Relaxed structures from a DFT study of interstitial C near the interface of SiO2 on the polar faces of 4H-SiC (model 3)

They can include metastable forms and reference structures, such as a clean host or a free molecule. Learned potentials proposed many of the starting structures, and made any amorphous part.

A periodic cell (C92H8O62Si119, charge +2), relaxed in r2SCAN:
281
Lattice="11.0972 0 0 -0.4268 11.089 0 -0.2774 0.1456 26.3739" pbc="T T T"
C 7.96 0.801 0.523
C 10.148 3.137 0.486
C 7.121 3.785 0.622
C 4.111 4.517 0.582
C 3.261 7.508 0.571
C 5.496 9.673 0.641
C 0.022 0.088 0.673
Si 9.736 1.352 0.728
C 5.001 1.544 0.661
C 1.954 2.207 0.714
C 1.152 5.253 0.727
C 6.304 6.733 0.732
C 9.292 6.019 0.751
C 0.324 8.205 0.775
C 8.499 9.01 0.783
C 2.398 10.431 0.826
Si 6.707 2.055 1.23
Si 3.707 2.78 1.205
Si 8.835 4.293 1.219
Si 2.865 5.765 1.245
Si 0.725 3.523 1.272
Si 5.836 5.004 1.265
Si -0.109 6.484 1.344
Si 8.017 7.235 1.313
Si 5 7.962 1.267
Si 7.167 10.205 1.311
Si 4.18 10.902 1.257
Si 2.023 8.674 1.36
Si 10.21 9.473 1.366
Si 1.606 0.581 1.579
C 9.45 1.628 2.587
C 6.692 2.03 3.144
C 3.711 2.769 3.141
C 8.857 4.294 3.148
C 0.735 3.488 3.196
C 5.855 4.995 3.164
C 2.884 5.743 3.159
C -0.088 6.454 3.23
C 8.016 7.242 3.205
C 5.006 7.953 3.172
C 2.044 8.672 3.248
C 7.181 10.181 3.212
C 4.186 10.893 3.176
C 10.199 9.402 3.263
C 1.645 0.53 3.381
C 9.984 1.014 3.548
Si 6.306 0.3 3.846
Si 8.267 2.695 3.833
Si 5.405 3.283 3.801
Si 2.467 4.026 3.813
Si 7.558 5.52 3.814
Si 4.581 6.228 3.819
Si 6.705 8.432 3.836
Si 3.383 1.048 3.875
Si 10.572 4.744 3.853
Si 1.617 6.95 3.867
Si 9.736 7.663 3.873
Si 3.747 9.173 3.854
Si 0.545 1.838 4.034
Si 0.787 9.874 3.953
Si 8.851 10.413 4.003
C 6.312 0.291 5.731
C 8.451 2.507 5.686
C 5.449 3.256 5.697
C 2.467 4.003 5.717
C 10.583 4.735 5.741
C 7.586 5.475 5.708
C 4.593 6.218 5.713
C 6.723 8.427 5.729
C 3.746 9.174 5.746
C 3.341 1.042 5.759
C 0.364 1.795 5.846
C 1.618 6.952 5.755
C 9.729 7.688 5.76
C 0.766 9.902 5.82
C 8.865 10.604 5.827
Si 5.87 4.987 6.347
Si 1.646 0.534 6.447
Si 9.726 1.274 6.393
Si 6.718 2.016 6.35
Si 3.748 2.774 6.371
Si 0.778 3.54 6.423
Si 8.877 4.256 6.358
Si 2.897 5.726 6.379
Si -0.083 6.463 6.397
Si 8.012 7.199 6.372
Si 5.015 7.933 6.376
Si 2.053 8.665 6.421
Si 7.136 10.131 6.411
Si 4.179 10.888 6.39
Si 10.168 9.386 6.455
C 6.731 2.018 8.219
C 3.741 2.771 8.244
C 8.877 4.243 8.226
C 5.87 4.983 8.224
C 8.019 7.2 8.246
C 1.618 0.548 8.315
C 9.721 1.279 8.251
C 0.771 3.518 8.288
C 2.89 5.722 8.262
C -0.082 6.472 8.278
C 5.016 7.93 8.256
C 2.044 8.671 8.3
C 10.156 9.41 8.321
C 7.156 10.134 8.274
C 4.17 10.889 8.262
Si 7.16 3.753 8.84
Si 10.997 0.053 8.95
Si 8.011 0.779 8.875
Si 5.009 1.534 8.879
Si 2.052 2.283 8.938
Si 10.153 3.003 8.887
Si 4.16 4.488 8.896
Si 1.191 5.243 8.933
Si 9.306 5.978 8.89
Si 6.313 6.709 8.877
Si 3.315 7.434 8.935
Si 8.448 8.908 8.941
Si 5.444 9.651 8.905
Si 2.469 10.394 8.939
Si 0.342 8.189 8.969
C 8.007 0.768 10.737
C 7.165 3.753 10.695
C 6.321 6.712 10.748
C -0.111 0.064 10.847
C 4.999 1.533 10.755
C 2.051 2.288 10.833
C 10.151 2.991 10.755
C 4.15 4.488 10.782
C 1.181 5.242 10.82
C 9.321 5.98 10.767
C 3.303 7.43 10.836
C 8.458 8.901 10.841
C 5.444 9.646 10.777
C 2.46 10.403 10.82
C 0.342 8.207 10.875
Si 6.725 2.021 11.296
Si 8.882 4.244 11.322
Si 5.878 4.984 11.32
Si 9.669 1.292 11.443
Si 0.743 3.515 11.427
Si 5.026 7.915 11.408
Si 7.157 10.135 11.403
Si 4.175 10.89 11.408
Si 1.611 0.558 11.456
Si 3.767 2.779 11.483
Si 2.877 5.701 11.492
Si -0.083 6.476 11.481
Si 8.026 7.155 11.453
Si 2.056 8.694 11.511
Si 10.153 9.435 11.533
C 6.719 2 13.1
C 8.906 4.255 13.137
C 5.859 4.989 13.131
C 1.609 0.591 13.33
C 0.711 3.52 13.298
C 5.031 7.883 13.274
C 7.143 10.112 13.27
C 4.193 10.887 13.282
C 9.616 1.301 13.359
C 2.868 5.679 13.442
C -0.061 6.488 13.392
C 8.03 7.111 13.373
C 2.084 8.725 13.436
C 3.795 2.784 13.454
C 10.158 9.462 13.486
Si 6.326 0.335 13.784
Si 3.364 1.027 13.931
Si 0.242 1.798 13.856
Si 8.286 2.656 13.873
Si 5.651 3.303 13.904
Si 10.514 4.76 13.898
Si 7.539 5.267 13.895
Si 4.635 6.141 13.878
Si 6.742 8.354 13.861
Si 1.653 6.999 14.048
Si 9.718 7.685 14.031
Si 3.858 9.164 13.979
Si 8.781 10.663 14.012
Si 2.39 3.917 14.056
Si 0.81 9.996 14.083
C 7.167 3.731 15.119
O 6.447 0.556 15.396
O 0.091 1.871 15.465
O 10.2 4.822 15.52
O 4.852 5.938 15.486
H 9.704 7.654 15.513
O 6.702 8.252 15.483
O 3.425 0.848 15.551
O 4.226 9.149 15.606
O 8.458 10.677 15.641
O 2.049 3.641 15.683
O 1.773 7.203 15.678
O 1.014 10.248 15.722
H 7.172 3.726 16.204
Si 1.013 2.652 16.537
Si 5.546 8.747 16.511
Si 7.109 11.102 16.463
Si 2.4 0.172 16.607
Si 10.5 4.882 17.109
Si 4.697 6.047 17.085
Si 1.853 6.758 17.236
O 1.706 1.451 17.349
O 6.298 9.953 17.291
O 7.909 1.21 17.46
O 0 3.434 17.524
O 0.568 5.886 17.497
O 3.162 5.867 17.495
O 5.197 7.534 17.519
O 5.501 4.863 17.808
O 2.724 10.531 17.82
O 9.3 5.486 18.019
O 1.818 7.859 18.42
Si 7.591 1.669 18.953
O 7.019 3.175 19.015
Si 5.707 4.096 19.213
Si 9.607 6.269 19.433
O 10.488 7.648 19.418
Si 2.564 10.53 19.432
O 4.447 3.169 19.633
O 6.534 0.667 19.684
Si 0.887 8.225 19.707
O 8.987 1.625 19.776
O 1.134 9.835 19.834
O 3.81 9.61 19.93
O 8.159 6.673 20.007
O 3.051 0.932 20.08
O 10.403 5.17 20.346
O 5.966 5.203 20.363
O 5.854 7.86 20.502
Si 3.842 2.171 20.766
Si 6.753 6.549 20.776
Si 4.758 8.923 21.038
O 1.333 7.626 21.162
Si 6.273 0.582 21.29
Si 9.033 1.71 21.376
O 5.032 1.537 21.672
O 2.927 3.036 21.781
O 9.364 3.207 21.845
Si 10.339 4.493 21.805
O 5.573 10.143 21.755
O 10.135 0.701 21.992
O 7.606 1.199 21.992
O 2.765 5.694 22.095
O 3.798 8.119 22.059
Si 2.443 7.273 22.279
O 0.671 4.11 22.433
O 7.099 6.408 22.364
Si 2.27 4.244 22.611
O 9.657 5.576 22.778
O 8.723 9.664 23.233
Si 8.261 6.019 23.398
Si 9.493 11.077 23.405
O 1.982 7.595 23.852
O -0.136 11.026 24.086
O 2.664 4.203 24.212
O 8.669 7.297 24.292
Si 8.057 8.755 24.391
O 9.009 0.839 24.459
O 7.77 4.945 24.487
O 6.451 8.64 24.523
O 7.1 2.465 24.568
O 5.251 4.159 24.573
O 5.869 11.116 24.555
O 3.93 9.12 24.667
O 4.065 6.425 24.753
Si 7.498 1.002 25.036
Si 3.138 7.74 25.019
Si 6.735 3.91 25.127
Si 3.887 4.842 25.074
Si 5.354 9.684 25.141
Si 0.868 0.389 25.502
O 1.392 1.964 25.672
H 9.999 3.545 25.8
O 8.556 9.449 25.766
O 1.765 10.535 25.767
H 4.709 1.665 25.935
H 0.828 5.394 26
H 9.058 6.216 26.036
H 6.049 6.878 26.01
H 0.053 8.352 26.051

A periodic cell (C92H8O62Si119, charge +2), relaxed in r2SCAN:
281
Lattice="11.0972 0 0 -0.4268 11.089 0 -0.2774 0.1456 26.3739" pbc="T T T"
Si 10.313 1.344 0.225
C 10.273 3.178 0.351
C -0.119 11.031 0.522
C 4.154 4.495 0.578
C 3.314 7.477 0.556
C 5.025 1.52 0.69
C 2.024 2.179 0.696
C 7.147 3.755 0.664
C 1.209 5.258 0.697
C 6.339 6.713 0.737
C 5.535 9.63 0.671
C 9.323 5.974 0.757
C 0.367 8.168 0.753
C 8.528 9.02 0.835
C 2.544 10.375 0.817
C 7.952 0.815 0.908
Si 3.741 2.772 1.227
Si 0.801 3.54 1.245
Si 8.88 4.23 1.245
Si 2.908 5.749 1.245
Si 5.864 4.992 1.294
Si -0.075 6.458 1.342
Si 8.049 7.204 1.331
Si 5.024 7.922 1.294
Si 2.071 8.638 1.349
Si 4.25 10.875 1.312
Si 6.637 2.09 1.391
Si 10.274 9.448 1.36
Si 1.735 0.524 1.545
Si 7.133 10.111 1.459
C 9.207 1.114 1.629
C 9.563 1.238 3.04
C 3.706 2.758 3.144
C 0.724 3.484 3.133
C 8.863 4.197 3.15
C 6.661 2.032 3.236
C 5.854 4.975 3.177
C 2.882 5.719 3.152
C -0.097 6.453 3.217
C 8.017 7.207 3.209
C 5 7.925 3.184
C 2.038 8.657 3.229
C 10.174 9.444 3.237
C 4.167 10.881 3.203
C 1.605 0.523 3.328
C 7.12 10.127 3.283
Si 0.282 1.77 3.786
Si 8.35 2.525 3.85
Si 5.393 3.273 3.846
Si 2.439 3.992 3.8
Si 10.558 4.724 3.823
Si 7.576 5.461 3.814
Si 4.573 6.204 3.83
Si 6.267 0.29 3.889
Si 3.329 1.046 3.873
Si 1.61 6.934 3.856
Si 9.727 7.688 3.859
Si 6.699 8.388 3.872
Si 3.736 9.154 3.861
Si 0.767 9.876 3.92
Si 8.823 10.582 3.883
C 3.309 1.037 5.747
C 0.283 1.768 5.688
C 8.418 2.502 5.716
C 5.419 3.254 5.723
C 2.439 3.987 5.697
C 10.56 4.728 5.711
C 7.573 5.46 5.705
C 4.576 6.204 5.716
C 1.604 6.942 5.739
C 9.713 7.689 5.741
C 6.709 8.407 5.745
C 3.731 9.162 5.745
C 8.854 10.637 5.743
C 6.284 0.286 5.753
C 0.753 9.891 5.784
Si 0.736 3.496 6.349
Si 8.858 4.238 6.349
Si 1.588 0.544 6.377
Si 9.699 1.276 6.367
Si 6.7 2.016 6.362
Si 3.717 2.766 6.367
Si 5.856 4.979 6.352
Si 2.873 5.708 6.366
Si -0.102 6.454 6.374
Si 8.004 7.185 6.366
Si 4.999 7.921 6.38
Si 2.031 8.658 6.404
Si 10.141 9.402 6.405
Si 7.136 10.133 6.381
Si 4.149 10.883 6.389
C 9.707 1.27 8.233
C 6.711 2.012 8.227
C 3.72 2.763 8.238
C 0.747 3.495 8.237
C 8.864 4.238 8.22
C 5.857 4.979 8.226
C 2.873 5.712 8.248
C 8.008 7.19 8.24
C 1.588 0.548 8.267
C -0.1 6.462 8.257
C 4.999 7.923 8.255
C 2.024 8.665 8.284
C 10.135 9.41 8.284
C 7.149 10.129 8.252
C 4.149 10.883 8.257
Si 7.149 3.747 8.837
Si 10.979 0.048 8.924
Si 8 0.773 8.863
Si 4.991 1.529 8.874
Si 2.027 2.273 8.91
Si 10.137 2.993 8.867
Si 4.144 4.481 8.886
Si 1.17 5.224 8.9
Si 9.293 5.968 8.88
Si 6.301 6.704 8.872
Si 3.295 7.427 8.922
Si 0.32 8.184 8.941
Si 8.436 8.904 8.922
Si 5.432 9.648 8.889
Si 2.443 10.394 8.913
C 7.996 0.762 10.728
C 4.987 1.528 10.75
C 10.14 2.984 10.741
C 7.155 3.748 10.694
C 6.311 6.708 10.742
C 2.035 2.28 10.813
C 4.139 4.482 10.772
C 1.168 5.231 10.797
C 9.311 5.974 10.758
C 3.29 7.425 10.825
C 8.448 8.897 10.829
C 5.435 9.643 10.767
C 2.446 10.4 10.803
C 10.548 11.146 10.829
C 0.328 8.201 10.856
Si 6.715 2.014 11.287
Si 8.874 4.238 11.313
Si 5.868 4.978 11.31
Si 1.597 0.553 11.439
Si 9.66 1.285 11.428
Si 0.731 3.507 11.411
Si 8.017 7.151 11.441
Si 5.015 7.911 11.396
Si 7.147 10.131 11.395
Si 4.164 10.885 11.396
Si 3.752 2.773 11.467
Si 2.864 5.694 11.474
Si -0.092 6.469 11.463
Si 2.042 8.69 11.493
Si 10.142 9.43 11.518
C 6.712 1.994 13.094
C 8.903 4.251 13.132
C 5.852 4.983 13.123
C 1.601 0.586 13.319
C 0.704 3.515 13.288
C 5.023 7.878 13.266
C 7.136 10.109 13.268
C 4.189 10.882 13.278
C 9.609 1.296 13.351
C 3.786 2.78 13.44
C 2.861 5.673 13.43
C -0.065 6.484 13.38
C 8.024 7.107 13.363
C 2.077 8.719 13.425
C 10.151 9.458 13.478
Si 6.323 0.334 13.789
Si 0.235 1.793 13.845
Si 3.357 1.024 13.916
Si 8.28 2.651 13.863
Si 5.643 3.298 13.892
Si 10.51 4.757 13.891
Si 7.532 5.263 13.884
Si 4.629 6.135 13.868
Si 6.736 8.349 13.851
Si 2.384 3.911 14.041
Si 1.649 6.992 14.037
Si 9.713 7.681 14.018
Si 3.851 9.159 13.969
Si 8.775 10.659 14.007
Si 0.805 9.991 14.071
C 7.16 3.726 15.111
O 6.464 0.57 15.405
O 3.425 0.852 15.538
O 0.088 1.866 15.458
O 10.212 4.829 15.523
O 4.853 5.927 15.479
H 9.701 7.648 15.501
O 6.7 8.249 15.475
O 4.222 9.142 15.6
O 8.46 10.679 15.643
O 2.048 3.635 15.673
O 1.784 7.187 15.673
O 1.024 10.24 15.715
H 7.165 3.722 16.196
Si 1.016 2.643 16.525
Si 5.543 8.74 16.501
Si 7.116 11.097 16.475
Si 2.409 0.167 16.593
Si 10.521 4.883 17.109
Si 4.714 6.033 17.078
Si 1.876 6.749 17.23
O 1.707 1.44 17.34
O 6.291 9.946 17.289
O 7.937 1.16 17.531
O 0.012 3.431 17.522
O 3.179 5.849 17.496
O 0.586 5.886 17.512
O 5.204 7.524 17.513
O 5.529 4.857 17.812
O 2.754 10.536 17.806
O 9.332 5.481 18.045
O 1.859 7.853 18.418
Si 7.616 1.647 19.013
O 7.054 3.161 19.049
Si 5.751 4.108 19.223
Si 9.645 6.302 19.433
O 10.522 7.681 19.399
Si 2.602 10.545 19.415
O 4.491 3.193 19.671
Si 0.926 8.24 19.695
O 6.546 0.671 19.764
O 1.174 9.849 19.822
O 8.985 1.596 19.901
O 3.85 9.639 19.945
O 8.201 6.722 20.007
O 3.082 0.95 20.057
O 6.019 5.235 20.355
O 10.441 5.247 20.401
O 5.908 7.906 20.519
Si 3.848 2.186 20.77
Si 6.798 6.584 20.774
Si 4.784 8.94 21.056
O 1.35 7.657 21.168
Si 6.259 0.6 21.364
Si 8.963 1.825 21.489
O 5.006 1.548 21.722
O 2.892 3.032 21.761
O 9.228 3.367 21.837
Si 10.329 4.557 21.846
O 5.561 10.159 21.831
O 3.829 8.088 22.04
O 7.572 1.24 22.104
O 2.723 5.682 22.088
O 10.116 1.011 22.291
Si 2.459 7.272 22.273
O 7.15 6.438 22.364
O 0.64 4.076 22.468
Si 2.25 4.231 22.614
O 9.707 5.627 22.874
Si 8.285 6.082 23.434
O 8.698 9.918 23.38
Si 9.614 11.217 23.598
O 2.043 7.595 23.859
O 0.041 11.005 24.055
O 2.7 4.179 24.201
O 8.726 7.409 24.258
Si 8.067 8.837 24.419
O 7.737 5.026 24.527
O 6.474 8.646 24.476
O 5.29 4.045 24.594
O 7.313 2.463 24.707
O 4.129 6.377 24.729
O 4.027 9.088 24.657
O 6.07 11.13 24.762
O 9.291 0.952 24.972
Si 3.219 7.71 25.012
Si 3.935 4.795 25.069
Si 6.783 3.911 25.18
Si 5.421 9.668 25.193
Si 1.174 0.282 25.448
Si 7.6 1.045 25.357
O 1.51 1.915 25.637
H 10.116 3.806 25.746
O 2.082 10.494 25.712
O 8.467 9.536 25.815
H 4.764 1.664 25.966
H 0.887 5.426 25.972
H 9.078 6.158 26.043
H 6.067 6.853 26.015
H 0.084 8.314 26.028

A periodic cell (C92H8O62Si119, charge +2), relaxed in r2SCAN:
281
Lattice="11.0972 0 0 -0.4268 11.089 0 -0.2774 0.1456 26.3739" pbc="T T T"
C 8.036 0.828 0.601
C 10.149 3.09 0.613
C 7.139 3.795 0.639
C 4.131 4.526 0.578
C 3.285 7.517 0.559
C 5.505 9.678 0.629
C 0.054 0.091 0.68
C 5.034 1.555 0.666
C 1.971 2.216 0.713
C 1.17 5.267 0.7
C 6.319 6.74 0.732
C 0.351 8.203 0.744
C 9.305 6.016 0.753
C 8.514 9.018 0.775
C 2.424 10.44 0.81
Si 9.793 1.342 1.111
Si 3.725 2.785 1.198
Si 2.88 5.774 1.226
Si 4.196 10.915 1.244
Si 6.744 2.059 1.255
Si 0.741 3.544 1.266
Si 8.855 4.288 1.251
Si 5.854 5.009 1.265
Si -0.094 6.491 1.321
Si 8.033 7.24 1.303
Si 5.016 7.972 1.257
Si 2.042 8.686 1.338
Si 10.246 9.479 1.313
Si 7.166 10.222 1.28
Si 1.631 0.575 1.572
C 9.759 1.39 3.027
C 3.73 2.783 3.138
C 2.894 5.76 3.149
C 6.734 2.045 3.166
C 0.761 3.544 3.174
C 8.865 4.283 3.163
C 5.866 5.004 3.166
C -0.089 6.497 3.216
C 8.022 7.249 3.205
C 5.017 7.971 3.168
C 2.041 8.693 3.238
C 10.184 9.463 3.229
C 7.169 10.199 3.183
C 4.177 10.911 3.176
C 1.617 0.566 3.376
Si 8.904 10.767 3.512
Si 6.305 0.324 3.814
Si 0.332 1.844 3.822
Si 8.444 2.563 3.753
Si 5.441 3.278 3.788
Si 2.472 4.031 3.788
Si 10.574 4.768 3.813
Si 7.578 5.502 3.799
Si 4.591 6.237 3.798
Si 1.62 6.966 3.841
Si 9.731 7.721 3.836
Si 6.726 8.456 3.805
Si 3.747 9.19 3.832
Si 3.349 1.071 3.854
Si 0.771 9.91 3.913
C 8.962 11.088 5.356
C 6.308 0.287 5.732
C 3.322 1.048 5.749
C 0.357 1.822 5.73
C 8.423 2.567 5.683
C 5.446 3.252 5.696
C 2.477 4.01 5.703
C 10.581 4.736 5.721
C 7.572 5.487 5.706
C 4.585 6.207 5.705
C 1.62 6.954 5.745
C 9.729 7.641 5.745
C 6.691 8.387 5.716
C 3.74 9.178 5.739
C 0.749 9.896 5.809
C 8.752 10.137 6.155
Si 6.722 2.031 6.344
Si 8.863 4.292 6.342
Si 5.865 4.98 6.338
Si 1.613 0.556 6.401
Si 9.774 1.55 6.402
Si 3.745 2.777 6.357
Si 0.79 3.549 6.37
Si 2.893 5.721 6.368
Si -0.064 6.427 6.382
Si 8.002 7.182 6.369
Si 4.973 7.907 6.369
Si 2.059 8.661 6.409
Si 4.146 10.9 6.381
Si 6.903 10.032 6.504
Si 10.31 9.186 6.561
C 9.713 1.269 8.226
C 6.721 2.019 8.218
C 3.734 2.77 8.237
C 8.873 4.249 8.221
C 5.864 4.983 8.222
C 8.014 7.2 8.246
C 1.602 0.553 8.285
C 0.764 3.509 8.257
C 2.884 5.718 8.257
C -0.083 6.465 8.275
C 5.004 7.926 8.257
C 2.039 8.668 8.299
C 7.12 10.125 8.326
C 4.155 10.889 8.261
C 10.171 9.383 8.38
Si 7.154 3.755 8.836
Si -0.094 0.055 8.944
Si 7.993 0.79 8.872
Si 4.999 1.537 8.877
Si 2.045 2.282 8.922
Si 10.151 3.015 8.886
Si 4.154 4.484 8.891
Si 1.188 5.229 8.923
Si 9.304 5.975 8.892
Si 6.304 6.704 8.878
Si 3.306 7.425 8.937
Si 5.396 9.642 8.937
Si 2.452 10.399 8.928
Si 0.364 8.159 9.007
Si 8.437 8.889 8.968
C 8.002 0.765 10.732
C 7.159 3.751 10.693
C 6.315 6.711 10.75
C 10.977 0.062 10.841
C 4.992 1.531 10.753
C 2.043 2.284 10.823
C 10.145 2.987 10.75
C 4.144 4.485 10.778
C 1.175 5.234 10.815
C 9.317 5.979 10.77
C 3.296 7.426 10.838
C 5.427 9.642 10.796
C 2.448 10.402 10.814
C 0.342 8.196 10.897
C 8.45 8.896 10.855
Si 6.718 2.02 11.294
Si 8.874 4.242 11.321
Si 5.871 4.98 11.319
Si 9.663 1.289 11.443
Si 0.739 3.51 11.425
Si 5.017 7.907 11.418
Si 7.147 10.134 11.41
Si 4.16 10.893 11.414
Si 1.603 0.558 11.454
Si 3.759 2.777 11.479
Si 2.871 5.695 11.492
Si -0.087 6.464 11.493
Si 8.019 7.148 11.462
Si 2.055 8.693 11.52
Si 10.149 9.432 11.541
C 6.713 1.996 13.097
C 8.9 4.251 13.136
C 5.853 4.986 13.13
C 1.601 0.59 13.328
C 0.704 3.517 13.295
C 5.024 7.879 13.28
C 7.135 10.11 13.273
C 4.184 10.886 13.285
C 9.609 1.298 13.357
C 3.788 2.782 13.449
C 2.862 5.675 13.44
C -0.065 6.482 13.4
C 8.024 7.107 13.379
C 2.081 8.724 13.439
C 10.152 9.46 13.489
Si 6.318 0.334 13.787
Si 3.355 1.028 13.932
Si 0.235 1.796 13.858
Si 8.278 2.652 13.873
Si 5.644 3.299 13.901
Si 10.506 4.754 13.904
Si 7.532 5.261 13.898
Si 4.629 6.136 13.883
Si 6.735 8.35 13.867
Si 9.713 7.681 14.037
Si 3.852 9.163 13.984
Si 8.773 10.661 14.016
Si 2.383 3.914 14.055
Si 1.652 6.997 14.053
Si 0.806 9.995 14.086
C 7.159 3.725 15.117
O 6.441 0.557 15.396
O 3.417 0.852 15.549
O 0.082 1.873 15.465
O 10.184 4.811 15.523
O 4.852 5.932 15.487
H 9.7 7.654 15.518
O 6.696 8.252 15.488
O 4.224 9.155 15.607
O 8.45 10.678 15.642
O 2.043 3.637 15.679
O 1.791 7.21 15.678
O 1.013 10.249 15.723
H 7.163 3.719 16.203
Si 1.006 2.651 16.539
Si 5.54 8.748 16.517
Si 7.102 11.107 16.469
Si 2.399 0.172 16.612
Si 10.496 4.885 17.112
Si 4.698 6.041 17.09
Si 1.86 6.758 17.237
O 1.698 1.45 17.348
O 6.293 9.955 17.293
O 7.905 1.218 17.457
O 0 3.439 17.526
O 0.565 5.895 17.471
O 3.161 5.853 17.49
O 5.186 7.534 17.518
O 5.511 4.865 17.808
O 2.733 10.535 17.817
O 9.304 5.495 18.025
O 1.833 7.855 18.42
Si 7.602 1.676 18.957
O 7.037 3.185 19.012
Si 5.724 4.104 19.218
Si 9.621 6.28 19.44
O 10.505 7.656 19.411
Si 2.583 10.538 19.434
O 4.465 3.176 19.635
O 6.539 0.678 19.684
Si 0.903 8.229 19.71
O 9.004 1.623 19.765
O 1.154 9.838 19.83
O 3.834 9.622 19.922
O 8.175 6.688 20.012
O 3.068 0.942 20.072
O 10.424 5.183 20.345
O 5.983 5.218 20.358
O 5.874 7.875 20.495
Si 3.856 2.18 20.769
Si 6.768 6.564 20.782
Si 4.779 8.937 21.038
O 1.349 7.63 21.162
Si 6.29 0.596 21.296
Si 9.058 1.708 21.368
O 5.043 1.545 21.676
O 2.935 3.045 21.774
O 9.395 3.207 21.825
Si 10.356 4.5 21.805
O 5.588 10.156 21.759
O 10.157 0.693 21.972
O 7.625 1.219 21.979
O 3.816 8.129 22.048
O 2.789 5.701 22.083
Si 2.464 7.279 22.276
O 0.69 4.133 22.435
O 7.109 6.421 22.368
Si 2.29 4.256 22.611
O 9.656 5.576 22.771
O 8.759 9.664 23.22
Si 8.269 6.028 23.405
Si 9.525 11.082 23.398
O 2.013 7.602 23.847
O -0.1 11.036 24.072
O 2.692 4.217 24.206
O 8.691 7.307 24.289
O 9.054 0.846 24.439
Si 8.079 8.767 24.378
O 7.77 4.966 24.497
O 6.473 8.652 24.506
O 7.165 2.473 24.608
O 5.275 4.143 24.581
O 5.954 11.14 24.617
O 4.099 6.432 24.744
O 3.964 9.136 24.651
Si 3.176 7.753 25.008
Si 7.597 1.026 25.111
Si 6.762 3.911 25.148
Si 3.917 4.847 25.072
Si 5.388 9.706 25.133
Si 0.862 0.416 25.503
O 1.4 1.988 25.669
O 8.571 9.461 25.757
O 1.775 10.565 25.758
H 4.758 1.68 25.94
H 9.919 3.332 25.893
H 0.844 5.419 25.974
H 9.059 6.195 26.037
H 6.063 6.884 26.01
H 0.089 8.348 26.019
